DFT results

| crystal | functional | remark | result |
|---|---|---|---|
| Mo3Ge(100) deposited on LaVO4(001) | r2SCAN+rVV10 | this method failed a lab check: work of separation | work of separation 1.51 J/m² |
| Al(100) on CaTiO3(010) | r2SCAN+rVV10 with HSE06 band edges | this method failed a lab check: a barrier's change between two metals on one substrate | electron barrier 0.23 eV; hole barrier 3.69 eV |
| Pnnm PtO2(100) on Pm-3m CsPbCl3(110) | r2SCAN+rVV10 | - | work of separation 1.19 J/m²; shortest distance across 2.26 Å; interface dipole 1.41 eV |
| Mo3Ba/a-ZrO2 | r2SCAN | a learned potential made the glass; this method failed a lab check: effective work function on HfO₂ | effective work function 3.611 eV |